dried non-crystalline SiO2 featuring exposed, strained Si sites and free OH groups at an areal density of 1.4 nm⁻², reaction GeH4 → GeH3* + H* (opening one of the surface's Si-O bonds), 1.45 nm² periodic slab, gas held at 10 Pa
functional: transition-state theory on optB88-vdW//r2SCAN+rVV10
remark: r2SCAN+rVV10 missed its lab check on sticking probabilities; one patch of a glass that a learned potential made; the slab has a lower form
Arrhenius E_a of the reaction from the adsorbed state at 250 °C: 0.58 eV
log10 of the first-order rate constant for reaction of the adsorbed species, in s⁻¹, at 250 °C: 5.3
log10(k_−1/s⁻¹) for the reverse step at 250 °C: 1.2
lg(r_f / s⁻¹) per site, reverse reaction excluded, T = 250 °C: -1.3

bare W(110), reaction Ta(NMe2)5 → Ta(NMe2)4* + NMe2* (Ta(NMe2)5 = pentakis(dimethylamido)tantalum) at a full inhibitor layer of acetic acid (bound by AcOH → C2H3O2* + ½ H2; 7.4 per nm²), less one molecule per cell,, 1.48 nm² cell, gas at 10 Pa
functional: transition-state theory on rev-vdW-DF2//r2SCAN+rVV10
remark: not checked against measurements; from a constrained structure, not a true saddle; the inhibitors move aside, over an unknown barrier; with estimated vibrations
Arrhenius E_a of the reaction from the adsorbed state at 250 °C: 6.85 eV
log10 of the first-order rate constant for reaction of the adsorbed species, in s⁻¹, at 250 °C: -56.4
log10 of the reactive sticking probability at 250 °C: -72.2

hydroxylated monoclinic ZrO2(-111), with 4.5 bridging OH per nm², reaction O-H* + Ru(EtCp)2 → O-Ru(EtCp)* + EtCpH (Ru(EtCp)2 = bis(ethylcyclopentadienyl)ruthenium) at a full inhibitor layer of trimethoxy(propyl)silane (bound by Si(nPr)(OMe)3 + H* → SiC5H13O2* + CH4O; 2.3 per nm²), less one molecule per cell,, 1.33 nm² cell, gas at 10 Pa
functional: transition-state theory on r2SCAN+rVV10
remark: not checked against measurements; with estimated vibrations
Arrhenius E_a of the reaction from the adsorbed state at 250 °C: 2.92 eV
base-10 logarithm of the Arrhenius A factor for reaction from the adsorbed precursor state in s⁻¹ at 250 °C: 12.5
log10 of the first-order rate constant for reaction of the adsorbed species, in s⁻¹, at 250 °C: -15.6
log10(k_−1/s⁻¹) for the reverse step at 250 °C: 8.7
log10 of the reactive sticking probability at 250 °C: -23.5

a-HfO2 slab with 6.7 surface OH per nm², reaction O-[C3H9Si]* + HfCpCl3 → O-Hf(C5H5)Cl2* + [C3H9Si]Cl (HfCpCl3 = trichloro(cyclopentadienyl)hafnium) at a full inhibitor layer of (dimethylamino)trimethylsilane (bound by SiMe3(NMe2) + H* → SiC3H9* + C2H7N; 2.5 per nm²), 1.19 nm² periodic slab, gas held at 10 Pa
functional: transition-state theory on ωB97M-V//r2SCAN+rVV10
remark: not checked against measurements; from a constrained structure, not a true saddle; one patch of a glass that a learned potential made; the products lie above the transition state; with estimated vibrations
Arrhenius E_a of the reaction from the adsorbed state at 250 °C: 0.44 eV
log10 of the first-order rate constant for reaction of the adsorbed species, in s⁻¹, at 250 °C: 7.7
log10 of the reactive sticking probability at 250 °C: -3.8

β-Si3N4(0001) with 6.0 × 10¹⁴ cm⁻² OH and 6.0 × 10¹⁴ cm⁻² NH, reaction C3H9Si* + H2 → C3H10Si + H* at a full inhibitor layer of (dimethylamino)trimethylsilane (bound by SiMe3(NMe2) + H* → SiC3H9* + C2H7N; 2.0 per nm²), 1.50 nm² periodic slab, gas held at 10 Pa
functional: transition-state theory on HSE06-D3(BJ)//r2SCAN+rVV10
remark: r2SCAN+rVV10 missed its lab check on layers' densities and losses; the slab has a lower form
Arrhenius E_a of the reaction from the adsorbed state at 250 °C: 2.64 eV
log10 of the first-order rate constant for reaction of the adsorbed species, in s⁻¹, at 250 °C: -16.0
log10(k_−1/s⁻¹) for the reverse step at 250 °C: -3.0
Arrhenius activation energy for desorption of the gaseous product at 250 °C: 0.39 eV
lg(k_des/s⁻¹) for gaseous product desorption, T = 250 °C: 12.0
log10 of the reactive sticking probability at 250 °C: -28.0

clean copper (111) surface, reaction [C2H3O2]* + Hf(MeCp)2Me(OMe) → Me* + [C2H3O2]Hf(MeCp)2(OMe)* (Hf(MeCp)2Me(OMe) = methoxo(methyl)bis(methylcyclopentadienyl)hafnium) at a full inhibitor layer of acetic acid (bound by AcOH → C2H3O2* + ½ H2; 6.7 per nm²), 1.48 nm² periodic slab, gas held at 10 Pa
functional: transition-state theory on optB88-vdW//r2SCAN+rVV10
remark: not checked against measurements; a higher saddle may lie on the way; an unconfirmed saddle; with estimated vibrations
Arrhenius E_a of the reaction from the adsorbed state at 250 °C: 2.45 eV
log10 of the first-order rate constant for reaction of the adsorbed species, in s⁻¹, at 250 °C: -12.0
log10 of the reactive sticking probability at 250 °C: -24.2

TiN(100) (clean surface), reaction [C4H9S]* + RuO4 → [C4H9S]ORuO3* at a full inhibitor layer of butanethiol (bound by BuSH → C4H9S* + ½ H2; 5.6 per nm²), 1.78 nm² periodic slab, gas held at 10 Pa
functional: transition-state theory on r2SCAN+rVV10
remark: not checked against measurements; from a constrained structure, not a true saddle; the reference layer relaxed to a lower form; the top may be a constrained point on the way into the layer; with estimated vibrations
Arrhenius E_a of the reaction from the adsorbed state at 250 °C: 1.18 eV
base-10 logarithm of the Arrhenius A factor for reaction from the adsorbed precursor state in s⁻¹ at 250 °C: 12.1
log10 of the first-order rate constant for reaction of the adsorbed species, in s⁻¹, at 250 °C: 0.6
log10 of the reactive sticking probability at 250 °C: -10.0

a-Al2O3 slab with 7.2 surface OH per nm², reaction O-H* + Ru(cymene)(chd) → O-Ru(cymene)(chd·H)* (Ru(cymene)(chd) = (1,3-cyclohexadiene)(p-cymene)ruthenium), 1.11 nm² periodic slab, gas held at 10 Pa
functional: transition-state theory on r2SCAN+rVV10
remark: this method missed its lab check on sticking probabilities; a lower path may exist; crowded by its periodic images; includes a surface proton's move; one patch of a glass that a learned potential made; the saddle may be that of another motion; the slab has a lower form
Arrhenius E_a of the reaction from the adsorbed state at 250 °C: 1.03 eV
base-10 logarithm of the Arrhenius A factor for reaction from the adsorbed precursor state in s⁻¹ at 250 °C: 11.5
log10 of the first-order rate constant for reaction of the adsorbed species, in s⁻¹, at 250 °C: 1.6
lg(r_f / s⁻¹) per site, reverse reaction excluded, T = 250 °C: -1.6

bare Ru(0001), reaction HfCp(NMe2)3 → C11H22HfN3* + H* (by C-H scission; HfCp(NMe2)3 = (cyclopentadienyl)tris(dimethylamido)hafnium) at a full inhibitor layer of thiophene (bound by thiophene → C4H4S*; 2.5 per nm²), less one molecule per cell,, 1.57 nm² cell, gas at 10 Pa
functional: transition-state theory on optB88-vdW//r2SCAN+rVV10
remark: not checked against measurements; with estimated vibrations
Arrhenius E_a of the reaction from the adsorbed state at 250 °C: 0.48 eV
log10 of the first-order rate constant for reaction of the adsorbed species, in s⁻¹, at 250 °C: 8.5
log10(k_−1/s⁻¹) for the reverse step at 250 °C: 10.3
log10 of the reactive sticking probability at 250 °C: -2.5

H/Si(100)-(2×1) at one H per dimer atom, reaction EtOH → OEt* + H* (by O-H scission, opening one of the surface's Si-Si bonds; EtOH = ethanol), 1.18 nm² periodic slab, gas held at 10 Pa
functional: transition-state theory on r2SCAN+rVV10
remark: this method missed its lab check on sticking probabilities
Arrhenius E_a of the reaction from the adsorbed state at 250 °C: 1.11 eV
base-10 logarithm of the Arrhenius A factor for reaction from the adsorbed precursor state in s⁻¹ at 250 °C: 11.6
log10 of the first-order rate constant for reaction of the adsorbed species, in s⁻¹, at 250 °C: 1.0
log10(k_−1/s⁻¹) for the reverse step at 250 °C: -4.6
log10 of the reactive sticking probability at 250 °C: -12.3

clean molybdenum (110) surface, reaction MoO2Cl2 → MoO2Cl* + Cl* at a full inhibitor layer of butylphosphonic acid (bound by BuPO3H2 → PC4H10O3* + ½ H2; 5.9 per nm²), less one molecule per cell,, 1.54 nm² periodic slab, gas held at 10 Pa
functional: transition-state theory on r2SCAN+rVV10
remark: not checked against measurements; from a constrained structure, not a true saddle; the adsorbed precursor is ionized, so this holds only at about one per cell; the reference layer relaxed to a lower form; the top may be a constrained point on the way into the layer; with estimated vibrations
Arrhenius E_a of the reaction from the adsorbed state at 400 °C: 1.38 eV
base-10 logarithm of the Arrhenius A factor for reaction from the adsorbed precursor state in s⁻¹ at 400 °C: 11.8
log10 of the first-order rate constant for reaction of the adsorbed species, in s⁻¹, at 400 °C: 1.5
lg(r_f / s⁻¹) per site, reverse reaction excluded, T = 400 °C: -3.1

amorphous TiO2 with 4.1 OH per nm², reaction Mo(CO)6 → Mo(CO)5* + CO, 1.46 nm² cell, gas at 10 Pa
functional: transition-state theory on r2SCAN+rVV10
remark: this method missed its lab check on sticking probabilities; one patch of a glass that a learned potential made
Arrhenius E_a of the reaction from the adsorbed state at 250 °C: 1.25 eV
base-10 logarithm of the Arrhenius A factor for reaction from the adsorbed precursor state in s⁻¹ at 250 °C: 12.7
log10 of the first-order rate constant for reaction of the adsorbed species, in s⁻¹, at 250 °C: 0.6
log10(k_−1/s⁻¹) for the reverse step at 250 °C: 6.6
log10 of the reactive sticking probability at 250 °C: -10.5

NiAl(110) (clean surface), reaction [C6H6N]* + MoCl5 → Cl* + [C6H6N]MoCl4 at a full inhibitor layer of aniline (bound by aniline → C6H6N* + ½ H2; 4.3 per nm²), 0.92 nm² periodic slab, gas held at 10 Pa
functional: transition-state theory on rev-vdW-DF2//r2SCAN+rVV10
remark: not checked against measurements; a lower path may exist; from a constrained structure, not a true saddle; the adsorbed precursor is ionized, so this holds only at about one per cell; the top may be a constrained point on the way into the layer; with estimated vibrations
Arrhenius E_a of the reaction from the adsorbed state at 400 °C: 2.13 eV
log10 of the first-order rate constant for reaction of the adsorbed species, in s⁻¹, at 400 °C: -3.3